First-principles data

Calculations on a Si atom (in C3H9Si; bonded to 3 C, and to O of the surface) of reacted SiHMe3 (split into C3H9Si (on O) and H (on La)) on bare hexagonal La2O3(0001) surface (coverage = 0.83/nm2) with r2SCAN+rVV10 (remark: other products may be lower) yield an interatomic distance between bonded Si and C atoms of 1.87 Å, a Si–O(surf) bond length of 1.65 Å and a vertical position with respect to the top non-H surface atom prior to adsorption of 2.2 Å.

With r2SCAN molecular dynamics, we obtain for one impact of a neutral 50 eV Ar atom on α-quartz SiO2(0001), 9.7 geminal silanols/nm², after OH → F exchange of 9.7 per nm² (normal incidence, impact parameter 1.19 Å to F (1.3 Å above the top) and 1.39 Å to Si (at the top), slab at 0 K, at the instant of peak force on the projectile) (remark: one trajectory, not a mean) a force on the incident particle of 33.7 eV/Å, a projectile–nearest Si distance of 1.60 Å, a depth of the projectile relative to the highest host atom (positive below, negative above) of 0.32 Å and a kinetic energy E_kin of the bombarding particle of 6.97 eV.

With RPBE ΔSCF on r2SCAN+rVV10 geometries, we obtain for a Cl atom (in ClF; bonded to F, and to Pt of the surface) of reacted ClF3 (split into ClF (on Pt) and 2 × F (on Pt)) on bare Pt(111) (coverage 0.94 per nm²) (remark: not checked against measurements; other products may be lower) a Cl 2p3/2 BE shift from Cl with 3 bonded F neighbors in ClF3 vapor (WF of the adsorbate-free surface added) of -7.51 eV.

Calculations on an adlayer of atomic Ni on Al-terminated NiAl(100) (1.0 nm² cell) with rev-vdW-DF2 (remark: not checked against measurements; lies above a mixture of thinner and denser layers in rev-vdW-DF2) yield an average formation energy per adsorbed species at 14.1 per square nanometre, referred to solid nickel of -0.17 eV and an average formation energy per adsorbed species at 16.1 per square nanometre, referred to solid nickel of -0.11 eV.

With HISS, we obtain for N on O's site in HfO2 (space group Pca21) (on the O site with 4 Hf neighbours at a mean 2.18 Å, net spin 1 μB at charge 0 and 0 μB at charge -1, in a metastable form at charge 0) (remark: this method missed its lab check) a (0/-1) thermodynamic transition level above the valence band edge of 2.22 eV and a (0/-1) thermodynamic transition level below the conduction band edge of 4.75 eV.

Calculations on the reaction CHC* → CH* + C* on Ir(100) with harmonic transition-state theory on r2SCAN+rVV10//rev-vdW-DF2 (remark: the same calculation in rev-vdW-DF2 missed its lab check on barriers) yield a log10(k1/s⁻¹), forward step, T = 200 °C of -0.9, a log10(k1/s⁻¹), forward step, T = 300 °C of 1.6, a log10(k1/s⁻¹), forward step, T = 400 °C of 3.3 and a log₁₀(k_−1/s⁻¹), reverse step, per site with θ = 1 for each reacting adsorbate, T = 300 °C of -5.1.

Calculations on a free-standing (101) film of 6 cation layers cut from tetragonal (P42/nmc) ZrO2 (indexed on a 3.6 × 3.6 × 5.2 Å cell, with 2 H2O taken up on each face, doped with 1 Al for Zr and 1 interstitial H per 45 Å² cell, dopants in the second cation layer) with r2SCAN+rVV10 (remark: not checked against measurements) yield a reaction energy for Al doping that consumes corundum and H2O and yields monoclinic ZrO2 of 0.566 eV per Al.

With HSE06+D3(BJ), we obtain for a V_S–F complex near the a-HfO2/1L-WS2 interface (within 1L WS2, 1.5 Å away from interface no. 1) (remark: one site in one model; this method missed its lab check) an Et − EV (+1/0, ML WS2) of 1.17 eV.

With r2SCAN on HSE06 geometries, we obtain for the Bi_Ge–V_Ge center in germanium (Ge) (experimental lattice parameters, q = -2, S = 1/2, approximately Cs symmetry) (remark: probably depends on the cell's size; sensitive to the k-mesh) a total net spin on bismuth atoms of 0.00 electrons and a total net spin on germanium atoms of 1.00 electrons.

With rev-vdW-DF2, we obtain for interstitial H in the Mo(111) subsurface (5 H adatoms per cell (9.7 nm⁻²), the most weakly bound one moved to its preferred subsurface site no deeper than 2.15 Å while the rest remain adsorbed) a ν_min(H) (lowest of 3 modes, fixed host) of 1001 1/cm, a H local vibrational mode (LVM) frequency, middle of three, host frozen of 1404 1/cm and a frozen-host frequency of the hardest of the three vibrational modes of the hydrogen atom of 1483 1/cm.

With ωB97X-D3(BJ), we obtain for the gas-phase protolysis TaH3Cp2 + HCl → TaH3CpCl + CpH a Δ‡S at 298 K and 1 bar (singlet PES, referenced to separated reactants) of -131.7 J/(mol K) and a ZPVE term in the enthalpy barrier for the singlet channel with respect to infinitely separated reactants of 10.2 kJ/mol.

Calculations on an O atom (neighbours Ga at 1.84 Å (which has 4 O), Ga at 1.93 Å (6 O), Ga at 1.93 Å (5 O); 3.26 Å from the defect) at an O vacancy (charge 0; the missing O was bonded to 1 In and 3 Ga; nearest metals Ga at 1.3 Å, In at 2.2 Å, Ga at 2.4 Å, Ga at 3.0 Å and In at 3.5 Å) in amorphous In-Ga oxide (In:Ga = 1:5) with LAK with a full core hole on r2SCAN geometries (remark: such values missed their lab check; a learned potential made the glass) yield a defect-induced shift of the same atom's O K-edge onset of -0.31 eV and a change in oxygen K-edge X-ray absorption centroid energy from that of the same atom without the defect of 0.45 eV.